Computed values

## Ni2In-type rubidium sulfide
r2SCAN+rVV10 and r2SCAN results
ν of the strongest IR band: 176 cm^-1
intensity of the strongest IR band: 291 km/mol
total infrared absorption intensity: 530 km/mol
highest longitudinal-optic (LO) polar mode frequency: 236 cm^-1

## CaAg2SiS4 in I222
r2SCAN results
ν of the strongest IR band: 504 cm^-1
intensity of the strongest IR band: 600 km/mol
total infrared absorption intensity: 2907 km/mol
highest longitudinal-optic (LO) polar mode frequency: 534 cm^-1

## Rb2SnAs2 in Ibam
r2SCAN+rVV10 and r2SCAN results
ν of the strongest IR band: 184 cm^-1
intensity of the strongest IR band: 428 km/mol
total infrared absorption intensity: 712 km/mol
highest longitudinal-optic (LO) polar mode frequency: 234 cm^-1

## CaCl2·2H2O in Pbcn
r2SCAN+rVV10 and r2SCAN results
ν of the strongest IR band: 3609 cm^-1
intensity of the strongest IR band: 1479 km/mol
total infrared absorption intensity: 6250 km/mol
highest longitudinal-optic (LO) polar mode frequency: 3660 cm^-1

## åkermanite-type Ba2CoGe2O7
r2SCAN+U and HSE06 results
ν of the strongest IR band: 686 cm^-1
intensity of the strongest IR band: 1559 km/mol
total infrared absorption intensity: 6364 km/mol
highest longitudinal-optic (LO) polar mode frequency: 848 cm^-1

## BiMgO3 (bismuth magnesium oxide) in R3
r2SCAN results
ν of the strongest IR band: 317 cm^-1
intensity of the strongest IR band: 618 km/mol
total infrared absorption intensity: 3988 km/mol
highest longitudinal-optic (LO) polar mode frequency: 612 cm^-1

## scheelite LuNbO4 in I41/a
r2SCAN results
ν of the strongest IR band: 638 cm^-1
intensity of the strongest IR band: 3008 km/mol
total infrared absorption intensity: 6268 km/mol
highest longitudinal-optic (LO) polar mode frequency: 826 cm^-1

## SrCu2SiS4 in I-42m
r2SCAN results
ν of the strongest IR band: 521 cm^-1
intensity of the strongest IR band: 1012 km/mol
total infrared absorption intensity: 2525 km/mol
highest longitudinal-optic (LO) polar mode frequency: 552 cm^-1

## TlSmP2Se6 in P21
r2SCAN+rVV10 and r2SCAN results
ν of the strongest IR band: 426 cm^-1
intensity of the strongest IR band: 308 km/mol
total infrared absorption intensity: 1785 km/mol
highest longitudinal-optic (LO) polar mode frequency: 506 cm^-1

## AgSeO4 in C2/c
r2SCAN and HSE06 results
ν of the strongest IR band: 791 cm^-1
intensity of the strongest IR band: 1003 km/mol
total infrared absorption intensity: 3561 km/mol
highest longitudinal-optic (LO) polar mode frequency: 890 cm^-1

## chromium oxide trifluoride in P41
r2SCAN+U and HSE06 results
ν of the strongest IR band: 617 cm^-1
intensity of the strongest IR band: 484 km/mol
total infrared absorption intensity: 1769 km/mol
highest longitudinal-optic (LO) polar mode frequency: 1096 cm^-1

## Ba4InTaO8 (barium indium tantalum oxide) in Cmmm
r2SCAN results
ν of the strongest IR band: 315 cm^-1
intensity of the strongest IR band: 2784 km/mol
total infrared absorption intensity: 12615 km/mol
highest longitudinal-optic (LO) polar mode frequency: 664 cm^-1

## CrP2O8 in C2/c
r2SCAN+U and HSE06 results
ν of the strongest IR band: 990 cm^-1
intensity of the strongest IR band: 3880 km/mol
total infrared absorption intensity: 15466 km/mol
highest longitudinal-optic (LO) polar mode frequency: 1269 cm^-1

## ThNBr in P4/nmm
r2SCAN+rVV10 and r2SCAN results
ν of the strongest IR band: 366 cm^-1
intensity of the strongest IR band: 2894 km/mol
total infrared absorption intensity: 3599 km/mol
highest longitudinal-optic (LO) polar mode frequency: 630 cm^-1

## LaSiP3 in P21/c
r2SCAN results
ν of the strongest IR band: 499 cm^-1
intensity of the strongest IR band: 413 km/mol
total infrared absorption intensity: 2300 km/mol
highest longitudinal-optic (LO) polar mode frequency: 517 cm^-1

## ErCuW2O8 in P-1
r2SCAN results
ν of the strongest IR band: 794 cm^-1
intensity of the strongest IR band: 2794 km/mol
total infrared absorption intensity: 11016 km/mol
highest longitudinal-optic (LO) polar mode frequency: 915 cm^-1

## RbTiBr3 (rubidium titanium bromide) in P-1
r2SCAN+U+rVV10 and HSE06 results
ν of the strongest IR band: 211 cm^-1
intensity of the strongest IR band: 131 km/mol
total infrared absorption intensity: 373 km/mol
highest longitudinal-optic (LO) polar mode frequency: 257 cm^-1

## MnGa2MoO6 (manganese gallium molybdenum oxide) in C2/c
r2SCAN+U and HSE06 results
ν of the strongest IR band: 602 cm^-1
intensity of the strongest IR band: 1797 km/mol
total infrared absorption intensity: 8164 km/mol
highest longitudinal-optic (LO) polar mode frequency: 800 cm^-1

## LuAG (LuAG)
r2SCAN results
ν of the strongest IR band: 713 cm^-1
intensity of the strongest IR band: 2522 km/mol
total infrared absorption intensity: 14638 km/mol
highest longitudinal-optic (LO) polar mode frequency: 869 cm^-1

## cesium vanadium trichloride in P63/mmc
r2SCAN+U+rVV10 and HSE06 results
ν of the strongest IR band: 255 cm^-1
intensity of the strongest IR band: 184 km/mol
total infrared absorption intensity: 455 km/mol
highest longitudinal-optic (LO) polar mode frequency: 324 cm^-1

## cristobalite-type boron phosphate in I-4
r2SCAN results
ν of the strongest IR band: 1074 cm^-1
intensity of the strongest IR band: 1792 km/mol
total infrared absorption intensity: 5994 km/mol
highest longitudinal-optic (LO) polar mode frequency: 1273 cm^-1

## Ba3SiS5 in I4/mcm
r2SCAN+rVV10 and r2SCAN results
ν of the strongest IR band: 527 cm^-1
intensity of the strongest IR band: 1043 km/mol
total infrared absorption intensity: 3751 km/mol
highest longitudinal-optic (LO) polar mode frequency: 576 cm^-1

## AgCoF3 (silver cobalt fluoride) in P-1
r2SCAN+U and HSE06 results
ν of the strongest IR band: 369 cm^-1
intensity of the strongest IR band: 277 km/mol
total infrared absorption intensity: 1001 km/mol
highest longitudinal-optic (LO) polar mode frequency: 472 cm^-1

## GdTa7O19 (gadolinium tantalum oxide) in P-6c2
r2SCAN and HSE06 results
ν of the strongest IR band: 271 cm^-1
intensity of the strongest IR band: 5736 km/mol
total infrared absorption intensity: 45887 km/mol
highest longitudinal-optic (LO) polar mode frequency: 1001 cm^-1